Calculated properties

| crystal | space group | system | method | remark | result |
|---|---|---|---|---|---|
| hafnium(IV) silicate (HfSiO4) | I41/amd, No. 141 | Y(Hf), charge 0, spin 1/2, about C1 symmetry, nucleus: Y with 8 O at 2.21 to 2.39 Å, part of the defect, 4.8 Å from the atom with the most spin | r²SCAN on HSE06 geometries | the defect's images may have set the spin's place | Voronoi atomic spin population ρ 0.002 electrons |
| α-cristobalite SiO2(101) with 4.9 single silanols per nm² | - | reaction O-Fe(C5H5)* + H2O → O-Fe(OH)* + CpH (co-reactant's ligand exchange; following O-H* + FeCp2 → O-Fe(C5H5)* + CpH; the grafted Fe is bonded to one O and one OH of the surface), 1.63 nm² cell | HSE06-D3(BJ)//r²SCAN+rVV10 | r2SCAN+rVV10 missed its lab check on barriers | E_a from an intermediate 0.76 eV; E_TS relative to separated reactants -0.17 eV; E_b,rev from an intermediate state 0.78 eV; maximum uphill energy along the full pathway through desorption, from any state to any later one 1.51 eV |